First-principles data

amorphous Si3N4 with 4.3 NH2 and 4.3 NH per nm², band of the symmetric N-H stretch of weakly hydrogen-bonded NH2 bonded to Si (one mode per cell) at the reacting site after the step N-H* + Hf(NMe2)4 → N-Hf(NMe2)3* + HNMe2, 1.2 nm² cell by r²SCAN+rVV10 (remark: one small patch, and a learned potential made the glass; the product may have lower forms) -> avg. bond length (stretching bonds) 1.014 Å, longitudinal Cartesian force constant between the bonded atoms 40.7 eV/Å², HB length (H...N) 2.35 Å
bare α-Al2O3(0001), band of the Al-O stretch of O bonded to three Al and Hf (mixed with the motion of the slab's own bonds; antisymmetric Al-O stretch of O bonded to two Al and Hf; one mode per cell) at the reacting site before the step HfCl3* → HfCl2* + Cl* (earlier: HfCl4 dissociates at its bond to Cl), 1.4 nm² cell by GGA-PBEsol (remark: other bonds also changed, which the equation doesn't show) -> avg. bond length (stretching bonds) 1.852 Å
2×1-reconstructed (100) face of germanium with each row consisting of identically oriented SH–Ge–Ge–H dimers, band of the Ge-S stretch of SH bonded to Ge (2 modes per cell) at the reacting site before the step S-H* + SiMe3(NMe2) → S-SiMe3* + HNMe2, 1.3 nm² supercell by GGA-PBEsol -> avg. bond length (stretching bonds) 2.259 Å
α-cristobalite SiO2(101) with 4.9 NH2 per nm², band of the free N-H stretch of weakly hydrogen-bonded NH2 bonded to Hf and Si (one mode per cell) at the reacting site after the step N-H* + HfCl4 → N-HfCl3* + HCl, 1.6 nm² cell by r²SCAN+rVV10 (remark: one of several forms of this termination; the product may have lower forms) -> avg. bond length (stretching bonds) 1.015 Å, longitudinal Cartesian force constant between the bonded atoms 40.7 eV/Å²
2×1-reconstructed (100) face of silicon with each row consisting of identically oriented OH–Si–Si–H dimers, band of the Si-O stretch of OH bonded to Si (2 modes per cell) at the reacting site before the step O-H* + MoO2Cl2 → O-MoO2Cl* + HCl, 1.2 nm² supercell by GGA-PBEsol -> avg. bond length (stretching bonds) 1.677 Å
clean h-La2O3(0001) surface, band of the symmetric Mo-O stretch of O bonded to La and Mo (one mode per cell) at the reacting site after the step MoO2Cl2 → MoO2Cl* + Cl*, 1.2 nm² supercell by r²SCAN+rVV10 (remark: the product may have lower forms) -> avg. bond length (stretching bonds) 1.762 Å, longitudinal Cartesian force constant between the bonded atoms 33.8 eV/Å²
H-terminated diamond(111) (one H per surface C atom), band of the antisymmetric C-H stretch of CH3 bonded to N (the higher in wavenumber of 2 such; 3 modes per cell) at the reacting site after the step C-H* + Hf(NMe2)4 → C-Hf(NMe2)3* + HNMe2, 0.9 nm² supercell by r²SCAN+rVV10 (remark: the product may have lower forms) -> avg. bond length (stretching bonds) 1.095 Å, longitudinal Cartesian force constant between the bonded atoms 28.9 eV/Å²
amorphous InGaZnO4 with 6.9 OH/nm², band of the Ga-O stretch of OH bonded to Ga (2 modes per cell) at the reacting site after the step O-GaMe2* + H2O → O-GaMe(OH)* + CH4 (earlier: GaMe3 binds at O-H and loses Me as CH4), 1.2 nm² supercell by GGA-PBEsol (remark: one small patch, and a learned potential made the glass; the product may have lower forms) -> avg. bond length (stretching bonds) 1.823 Å
HfO2(-111) (monoclinic, hydroxylated, terminal OH 2.3/nm², bridging OH 2.3/nm²), band of the antisymmetric Mo-O stretch of O bonded to Hf and Mo (2 modes per cell) at the reacting site before the step O-MoO2Cl* + H2O → O-MoO2(OH)* + HCl (earlier: MoO2Cl2 binds at O-H and loses Cl as HCl), 1.3 nm² supercell by GGA-PBEsol -> avg. bond length (stretching bonds) 1.777 Å
Ru(0001) surface with a (2×2) overlayer of O in hcp hollows at 0.25 ML coverage, band of the antisymmetric N-C stretch of CH3 bonded to N (mixed with the rock of CH3 bonded to N; the lower in wavenumber of 2 such; 2 modes per cell) at the reacting site after the step Ti(NMe2)4 → Ti(NMe2)3* + NMe2*, 1.0 nm² supercell by rev-vdW-DF2 (remark: the product may have lower forms) -> avg. bond length (stretching bonds) 1.470 Å
H-covered In0.5Ga0.5P(001)-2×2, band of the symmetric C-H stretch of CH3 bonded to Zn (one mode per cell) at the reacting site after the step Zn(CH3)2(g) + H* → ZnCH3* + CH4(g) (at a surface P atom; with one H on each dimer), 1.3 nm² cell by r²SCAN+rVV10 (remark: the product may have lower forms) -> avg. bond length (stretching bonds) 1.092 Å, longitudinal Cartesian force constant between the bonded atoms 30.5 eV/Å²
clean monoclinic ZrO2(-111) surface, band of the symmetric C-H stretch of CH3 bonded to Si (3 modes per cell) at the reacting site after the step SiMe3(NMe2) → SiMe3* + NMe2*, 1.3 nm² supercell by rev-vdW-DF2 (remark: the product may have lower forms) -> avg. bond length (stretching bonds) 1.104 Å